RPBE//rev-vdW-DF2 run on the reaction N2O* → N2* + O* on Rh(111) precovered with 1.3 hfac per nm², 1.57 nm² cell, hfac: hexafluoroacetylacetonate (remark: the clean surface's cell may differ in width) finished: energy of the transition state less that on the clean surface, both relative to the gas = 0.18 eV
LDA on PBEsol geometries run on cubic Al (space group #225), random substitution of aluminum by magnesium, c = 5.8/100 per lattice site finished: density of states at the Fermi level = 0.40 states/(eV atom)
harmonic transition-state theory on r2SCAN+rVV10//rev-vdW-DF2 run on reaction Ni(CH2CHCH2)(Cp)* → Ni(Cp)* + CH2CHCH2* on Al/Ni-terminated NiAl(110) precovered with 2.1 CH3CH(CH2)CH3 per nm², lateral cell area: 0.94 nm² (remark: the same calculation in rev-vdW-DF2 missed its lab check on clean surfaces' barriers; the path may rise further; only an estimate, as no saddle converged; may be too fast, as any rise to the separated fragments isn't counted) finished: log10 of the forward rate constant in s⁻¹ (200 °C) = 5.2, log10 of the forward rate constant in s⁻¹ (300 °C) = 6.4, log10 of the forward rate constant in s⁻¹ (400 °C) = 7.2, log10 of the reaction probability per collision from the gas (300 °C, if the layer doesn't block it) = -3.7
r2SCAN+rVV10 run on α-AlF3(01-12) with one added AlF3 unit, ligand transfer F* + B(CH3)3 → CH3* + BF(CH3)2, which hands CH3 to the added Al atom (originally bonded to 5 F), 1.92 nm² cell finished: zero-point correction to the adsorption energy before reaction = 0.08 eV
LAK on r2SCAN geometries run on amorphous ternary oxide containing indium and gallium in a mole ratio of 1 to 1, O atom (bonded to 2 In and 1 Ga; 3.59 Å from the defect) at interstitial H (charge +1; as a hydroxyl; nearest metals Ga at 2.4 Å, Ga at 2.5 Å, Ga at 2.5 Å, Ga at 2.6 Å and In at 3.2 Å) (remark: such values missed their lab check; a learned potential made the glass) finished: quadrupole coupling C_Q of ¹⁷O = 3.14 MHz
rev-vdW-DF2 run on Ni(tmeda)Cl adsorbed on Ni/Si-terminated NiSi(010) (axes b < a < c), tmeda: tetramethylethylenediamine finished: net Bader charge on the adsorbate = -0.25 e, work function change on adsorption (one adsorbate per 1.73 nm²) = -1.13 eV, highest harmonic wavenumber of the adsorbate = 3056 cm-1
RPBE//rev-vdW-DF2 run on decomposition of surface-bound MoO₂Cl₂ to surface-bound MoOCl₂ and O on Mo(321) with 7.2 coadsorbed CH₃ per nm², lateral cell area: 1.11 nm² (remark: the layer rearranges into a higher form than its reference, and a lower one may exist; the saddle has no imaginary mode on a rigid slab; the search may have missed a lower arrangement of the layer) finished: activation barrier from the adsorbed reactant = 0.39 eV
r2SCAN+rVV10//rev-vdW-DF2 run on RuCl₂(CO)₃ adsorbed on the Al-terminated (100) face of RuAl after preadsorption of 3.7 C₂H₅ species per nm², lateral cell area: 1.07 nm² (remark: the same calculation in rev-vdW-DF2 missed its lab check on clean surfaces; the layer rearranges into a higher form than its reference, and a lower one may exist; an adsorbed state may be short-lived; it may split as it lands; it binds differently on the clean surface) finished: change in adsorption energy from the clean surface (positive if weaker) = 0.87 eV
DFT-r2SCAN run on amorphous 3:2:1 indium-gallium-zinc oxide, O atom (bonded to 2 In and 2 Zn; 3.43 Å from the defect) at an O vacancy (charge +2; the missing O was bonded to 1 In, 2 Ga and 1 Zn; nearest metals Zn at 2.4 Å, Ga at 2.5 Å, In at 2.8 Å, Ga at 2.9 Å and Ga at 3.5 Å) (remark: not checked against measurements; a learned potential made the glass; without the cell's charged background, about 0.2 eV higher per unit of positive charge; with the core hole its sign may differ) finished: initial-state O 1s binding-energy shift (relative to its element's mean in the defect-free film) = -0.41 eV, initial-state O 1s binding-energy shift (relative to the same atom without the defect) = 0.02 eV
DFT-HSE06 run on anatase (TiO₂), chromium substituting for titanium, charge +1, spin 1/2, about Cs symmetry, nucleus: O with 2 Ti at 1.93 to 1.96 Å and 1 Cr at 1.98 Å, 1.98 Å from the atom with the most spin finished: principal ¹⁷O hyperfine value (smallest in size) = -0.48 MHz, principal ¹⁷O hyperfine value (middle in size) = 0.90 MHz, principal ¹⁷O hyperfine value (largest in size) = 6.83 MHz, core-polarization part of the isotropic ¹⁷O hyperfine coupling = -2.29 MHz
RPBE//rev-vdW-DF2 run on reaction of adsorbed cyclo[C(CHO)CHCHCHCH] with adsorbed O to adsorbed cyclo[C(CO)CHCHCHCH] and OH on Pt(111) finished: activation barrier from the separately adsorbed reactants = 1.31 eV
r2SCAN + T-matrix run on diamond (C), substitutional oxygen impurity, defect charge of -2 (remark: not checked against measurements) finished: lowest resonant phonon-scattering frequency (sharp or broad, from the scattering phase shifts) = 8.4 THz
LAK on r2SCAN geometries run on amorphous 3:1:1 indium-gallium-zinc oxide, O atom (bonded to 2 In and 2 Ga; 3.01 Å from the defect) at an O vacancy holding two H (charge +2; as one H on metal and a hydroxyl; the missing O was bonded to 2 In and 1 Ga; nearest metals Ga at 1.7 Å, In at 2.3 Å, In at 2.9 Å, In at 3.3 Å and Zn at 3.4 Å) (remark: such values missed their lab check; a learned potential made the glass; includes a lasting rearrangement of the glass) finished: quadrupole coupling C_Q of ¹⁷O = 4.36 MHz
DFT-r2SCAN run on amorphous In-Zn oxide (In:Zn = 1:5), O atom (bonded to 2 In and 2 Zn; 2.83 Å from the defect) at an O vacancy holding one H (charge +1; as H on metal; the missing O was bonded to 1 In and 3 Zn; nearest metals Zn at 2.1 Å, Zn at 2.2 Å, Zn at 2.4 Å, In at 2.4 Å and Zn at 3.1 Å) (remark: such values missed their lab check; a learned potential made the glass) finished: quadrupole coupling C_Q of ¹⁷O = 1.57 MHz, field-gradient asymmetry η = 0.48
r2SCAN+rVV10 with HSE06 band edges run on rock-salt PbSe (space group Fm-3m), interstitial Au (remark: a lower state may be missing; this method missed its lab check) finished: highest stable charge = 1 e, lowest stable charge = 0.00 e
LAK on r2SCAN geometries run on amorphous 4:1:1 indium-gallium-zinc oxide, Zn atom (bonded to 4 O; 2.02 Å from the defect) at an O vacancy holding one H (charge -1; as H on metal; the missing O was bonded to 2 In, 1 Ga and 1 Zn; nearest metals Zn at 2.0 Å, In at 2.2 Å, In at 2.3 Å, Ga at 2.5 Å and Ga at 3.3 Å) (remark: such values missed their lab check; a learned potential made the glass; it may ionize in a larger cell; metals trap two of the electrons, and in HSE06 such forms are almost never as stable as charge +1) finished: quadrupole coupling C_Q of ⁶⁷Zn = -32.0 MHz
DFT-r2SCAN run on monoclinic HfO₂ (space group #14), titanium–tin complex (Ti_Hf–Sn_Hf), defect charge of 0 finished: Bader charge of O (one atom 1.2 Å from the defect's centre) = -1.24 e, Bader charge of O (one atom 1.3 Å from the defect's centre) = -1.24 e, Bader charge of O (one atom 2.4 Å from the defect's centre) = -1.22 e, Bader charge of O (mean over 2 atoms 2.6 Å from the defect's centre) = -1.31 e, Bader charge of O (one atom 2.7 Å from the defect's centre) = -1.33 e, Bader charge of O (one atom 3.0 Å from the defect's centre) = -1.31 e
HSE06 on r2SCAN geometries run on amorphous 2:3:1 indium-gallium-zinc oxide, In atom (neighbours O at 2.12, 2.13 and 2.20 Å; H at 1.93 Å; nearest metal Ga at 2.85 Å; 1.93 Å from the defect) at an O vacancy holding one H (charge 0; as H on metal; the missing O was bonded to 2 In, 1 Ga and 1 Zn; nearest metals In at 2.0 Å, Zn at 2.2 Å, Ga at 2.4 Å, In at 2.9 Å and Ga at 3.5 Å) (remark: a learned potential made the glass; it may ionize in a larger cell; this form is never the stable one in HSE06) finished: net s spin on the atom (in its PAW sphere) = 0.030 electrons, net p spin on the atom (in its PAW sphere) = 0.055 electrons, net d spin on the atom (in its PAW sphere) = 0.016 electrons
r2SCAN+rVV10 run on Ga-doped rocksalt ZnO with Ga on 8.33% of cation sites and charge-compensating cation vacancies on 4.17%, zero stress, one Zn₄₂Ga₄O₄₈ special quasirandom structure (SQS) finished: volume per cation site = 19.11 Å³
r2SCAN+rVV10 run on hydroxylated wurtzite ZnO(0001), with 5.6 bridging OH per nm², surface O atom (bonded to H and Zn, and to Cl of the adsorbate; donating an H bond to O; 0.5 Å above the adsorbate-free surface's top heavy atom) beside intact adsorbed ClF3, coverage 0.92 per nm² (remark: the slab has an unscreened polarization field; partly dissociated, with a bond stretched by over 18%; at best metastable, as a reacted form is lower; a bond of the surface opens) finished: bond length O-H = 1.03 Å, bond length O-Zn = 2.08 Å, bond length O-Cl (to the adsorbate) = 1.79 Å, hydrogen-bond length from H to its acceptor (donated to O) = 1.55 Å
HSE06 ΔSCF on r2SCAN+rVV10 geometries run on hydroxylated rutile SnO₂(110) with terminal OH groups at 4.7 per nm² and bridging OH groups at 4.7 per nm², surface O atom (bonded to H and Sn, and to Ga of the adsorbate; donating an H bond to O; 0.1 Å above the adsorbate-free surface's top heavy atom) beside the adsorbed product of the step O-GaMe2* + H2O → O-GaMe(OH)* + CH4 (earlier: GaMe3 binds at O-H and loses Me as CH4), surface concentration Γ = 0.78 nm⁻² (remark: its lab check passed, but had no case like this; the product may have lower forms) finished: core-level O 1s binding energy (from the vacuum level of the adsorbate-free surface, calibrated to one measured line) = 537.52 eV, core-level O 1s binding-energy shift (relative to the substrate's own line) = 1.48 eV
HISS run on alpha-quartz SiO₂ (space group #154), sodium–germanium complex (Naᵢ–Ge_Si), net magnetization 0 μB (q = +1), 1 μB (q = 0), metastable geometry for q = +1 (remark: one charge is never the lowest (negative U); one vibration describes it poorly; from an extrapolated curve; such values missed their lab check) finished: Huang Rhys factor (charge 0, from the geometry of charge +1) = 120
DFT (LDA) run on La-doped wurtzite Zn₀.₆₇Mg₀.₃₃O with La on 4.17% of cation sites and charge-compensating vacancies on 2.08% of cation sites, zero stress, one Zn₂₉Mg₁₆La₂O₄₈ special quasirandom structure (SQS) (remark: not checked against measurements) finished: electromechanical coupling kt² = 15.2 %
r2SCAN with HSE06 band edges run on cubic ordered Ga₀.₈₇₅Al₀.₁₂₅As (space group #216), manganese interstitial, ordered phase of the alloy (remark: a lower state may be missing; a further charge may be stable) finished: highest stable charge = 2 e, lowest stable charge = 0.00 e